First-principles data

amorphous In-Ga-Zn-O (In:Ga:Zn = 1:1:2), In atom (bonded to 5 O; 3.61 Å from the defect) at interstitial H (charge +1; as a hydroxyl; nearest metals Zn at 2.2 Å, Zn at 2.5 Å, Zn at 2.5 Å, In at 2.7 Å and Zn at 3.1 Å) by HSE06 on r2SCAN geometries (remark: such values missed their lab check, which had only other elements; a learned potential made the glass) => quadrupole coupling C_Q of ¹¹⁵In 171 MHz
polar Pca2₁ phase of Hf₀.₅Zr₀.₅O₂ with 3.12 cat.% Sc and 3.12 cat.% Ta, stress-free, one quasi-random Hf15Zr15ScTaO64 cell by r2SCAN+rVV10 => mean Born effective charge of Sc 4.05 e, mean Born effective charge of Hf 5.26 e, mean Born effective charge of Zr 5.33 e, mean Born effective charge of Ta 6.26 e, mean Born effective charge of O -2.64 e
vacancy of O at the head-to-tail 90° domain wall on (011) in polar orthorhombic (Pca21) HfO2, a twin that exchanges b and c, by the operation (a,c,b), charge 0, defect at (0.25, 0.75, 0.75) of the non-polar parent's cell, 3-fold O site, one defect per 74 Å² of wall, wall moving with oxygen staying in its cation tetrahedron by PBEsol on r2SCAN+rVV10 geometries (remark: not checked against measurements; the wall slides freely from some places) => highest overall climb for the wall to pass the defect (easier direction) 0.328 eV, highest overall climb for the wall to pass the defect (harder direction) 0.330 eV
N2 on Se's site in free-standing monolayer 2H-WSe2 by r2SCAN+rVV10 (remark: the same atoms are lower as another defect; such values missed their lab check) => transition level above valence band (+1/0) 0.06 eV, transition level below conduction band (+1/0) 1.64 eV, transition level relative to the vacuum level (+1/0) -5.29 eV, transition level above valence band (0/-1) 1.84 eV, transition level below conduction band (0/-1) -0.14 eV, transition level relative to the vacuum level (0/-1) -3.50 eV
amorphous phase of InGaZnO₄ (3 K/ps quench), interstitial H (charge -1; with two electrons trapped on metals) by DFT-r2SCAN (remark: not checked against measurements; a learned potential made the glass; without the cell's charged background, about 0.2 eV higher per unit of positive charge; with the core hole its sign may differ; some sites may ionize in a larger cell; some sites aren't minima in HSE06; most sites include a lasting rearrangement of the glass; most sites are probably less stable than at charge +1) => initial-state O 1s binding-energy shift (averaged over the O other than a hydroxyl's within 4 Å of the defect, relative to the same atoms without it, mean over 28 sites) -0.03 eV, initial-state O 1s binding-energy shift (averaged over the O other than a hydroxyl's within 4 Å of the defect, relative to the same atoms without it, lowest of 28 sites) -0.32 eV, initial-state O 1s binding-energy shift (averaged over the O other than a hydroxyl's within 4 Å of the defect, relative to the same atoms without it, highest of 28 sites) 0.28 eV
non-crystalline In-Zn oxide of metal composition In:Zn = 5:1, In atom (bonded to 6 O; 3.58 Å from the defect) at an O vacancy (charge 0; the missing O was bonded to 3 In and 1 Zn; nearest metals In at 1.8 Å, Zn at 2.4 Å, In at 2.6 Å, In at 2.7 Å and In at 3.0 Å) by DFT-r2SCAN (remark: such values missed their lab check, which had only other elements; a learned potential made the glass; it may ionize in a larger cell) => quadrupole coupling C_Q of ¹¹⁵In -182 MHz, field-gradient asymmetry η 0.82
isolated neutral Tc–Sb diatomic system, lowest electronic state found, classical scattering by the repulsive part of the potential, Sb striking Tc at rest, by laboratory energy by scalar-relativistic r2SCAN (remark: not checked against measurements) => nuclear stopping cross section (at 224 eV) 599 eV Å², nuclear stopping cross section (at 673 eV) 1140 eV Å², nuclear stopping cross section (at 2244 eV) 2110 eV Å², nuclear stopping cross section (at 6731 eV) 3450 eV Å²
the gas-phase dissociation SnMe3(dmae)⁺ → SnMe2(dmae) + CH3⁺, dmae: 2-dimethylaminoethoxo by ωB97M-V//ωB97X-D3(BJ) (remark: not checked against measurements) => dissociation energy at 0 K 5.36 eV
cubic Pd (palladium) (Fm3̄m), glide on (111) with slip vector 1/2[11̄0] by DFT-r2SCAN (remark: not checked against measurements) => unstable stacking fault energy (also relaxed sideways) 228 mJ/m², fraction of the slip at the energy's maximum (also relaxed sideways) 0.3
CH₃⁺ formation by elimination of neutral CO from gas-phase CH₃CO⁺, parent molecule: acetyl radical by ωB97M-V//ωB97X-D3(BJ) (remark: not checked against measurements) => dissociation energy at 0 K 3.28 eV
zinc-blende GeSi (F-43m), Ru on Si's site, ordered model, neutral by r2SCAN + T-matrix and Boltzmann transport (remark: this method missed its lab check; the real, disordered material conducts heat much less well) => threshold defect concentration (lowering the lattice thermal conductivity at 300 K by 10%) 3.7e+18 cm⁻³, threshold defect concentration (lowering the lattice thermal conductivity at 300 K by 50%) 6.5e+19 cm⁻³
6-atom Mo cluster on the bare RuAl(110) surface, unreacted with the surface by RPBE (remark: the same calculation in r2SCAN+rVV10 missed its lab check) => energy of the heaped or upright form less the flat-lying form 0.46 eV
ScAl7N8 (Cm), Ta on Sc's site, an ordered alloy by DD-RSH-CAM => emission width at 300 K (hole capture at charge +1) 0.68 eV
polar orthorhombic (Pca21) Hf0.5Zr0.5O2 with Si on 6.25% of the cation sites, (111) film at -1% biaxial strain, one quasi-random Hf15Zr15Si2O64 cell, single domain, axis 1 the long one and 3 along the polarization as counted from fluorite by r2SCAN+rVV10 => clamped-ion piezoelectric constant e33 0.54 C/m², internal-strain part of the piezoelectric constant e33 -2.72 C/m², clamped-ion elastic constant C33 463 GPa
tetragonal CuAl₂ (copper dialuminide) (I4/mcm), Ta replacing Al (TaAl), rich limits set by the pure elements or spontaneous vacancies, ignoring other compounds by PBEsol on r2SCAN geometries (remark: not checked against measurements) => solution energy (Cu-rich, Ta from bulk Ta) 0.28 eV, solution energy (Al-rich, Ta from bulk Ta) 0.54 eV
clean germanium (001) surface with a 2×1 reconstruction, reaction C2H4(g) → C2H4* (addition to dangling bonds; one C atom bonds to each site) at neighbouring atoms of two dimers in one row (bare Ge and bare Ge), 2.56 nm² cell by r2SCAN+rVV10 => zero-point correction to the activation barrier (from the adsorbed state) -0.02 eV, zero-point correction to the transition-state energy (relative to the separated reactants) 0.04 eV, zero-point correction to the adsorption energy before reaction 0.06 eV, zero-point correction to the reaction energy (from the separated reactants to the product) 0.09 eV
zinc-blende boron phosphide, Mo replacing B (MoB) by r2SCAN with HSE06 band edges => highest stable charge 1 e, lowest stable charge -1 e
amorphous In-Ga-Zn-O (In:Ga:Zn = 1:1:4), Zn atom (bonded to 4 O at 1.94 to 1.99 Å), defect-free, quenched sample 1 by HSE06 on r2SCAN geometries (remark: such values missed their lab check; a learned potential made the glass) => quadrupole coupling C_Q of ⁶⁷Zn 15.2 MHz
Si–F bond cleavage in Si(OH)F₂-F by H2O in aqueous solution, 3 further explicit waters, in pure water, associative path by ωB97M-V/C-PCM//B3LYP-D4 (remark: this method missed its lab check) => Gibbs energy of the reactant complex relative to the separated reactants (25 °C) 14.0 kJ/mol, Gibbs energy of the first transition state relative to the separated reactants (Si-O forms, 25 °C) 23.8 kJ/mol, Gibbs energy of the first intermediate relative to the separated reactants (adduct, 25 °C) 13.6 kJ/mol, Gibbs energy of the second intermediate relative to the separated reactants (adduct, 25 °C) 20.5 kJ/mol, Gibbs energy of the third transition state relative to the separated reactants (Si-F breaks, 25 °C) 42.7 kJ/mol, Gibbs energy of the product complex relative to the separated reactants (25 °C) 19.6 kJ/mol
triclinic HfZrO₄ (HZO) (P1̄), Au replacing Zr (AuZr), an ordered alloy by DFT-HSE06 => emission width at 300 K (hole capture at charge -2) 0.73 eV
cubic Au₄Al (P2₁3), r2SCAN structure by DFT-PBEsol => product ρλ of resistivity and mean free path (constant mean free path) 20.8 ×10⁻¹⁶ Ω m²
hexagonal LaCuSn (P6₃/mmc), r2SCAN structure by HSE06 + Boltzmann transport with a constant mean free path (remark: the same calculation in r2SCAN missed its lab check; the mean Hall coefficient's sign depends on the scattering that is assumed; so anisotropic that a polycrystal's value can lie far from the mean) => ordinary weak-field Hall coefficient at 295 K (negative if electron-like) (field along a) -7.04 ×10⁻¹⁰ m³/C, ordinary weak-field Hall coefficient at 295 K (negative if electron-like) (field along c) -2.33 ×10⁻¹⁰ m³/C, ordinary weak-field Hall coefficient at 295 K (negative if electron-like) (averaged over directions) -5.47 ×10⁻¹⁰ m³/C
P21/c HfO₂ with 6.25% of the cations replaced by Al and 6.25% by Nb, stress-free, one quasi-random Hf28Al2Nb2O64 cell by DFT-r2SCAN => mean static permittivity (at fixed strain) 18.7, lowest principal static permittivity (at fixed strain) 15.5, middle principal static permittivity (at fixed strain) 19.5, highest principal static permittivity (at fixed strain) 21.2
gaseous Bi(SiH3)2⁺, singlet, cation of: bis(silyl)bismuth by ωB97X-D3(BJ) => zero-point energy 1.350 eV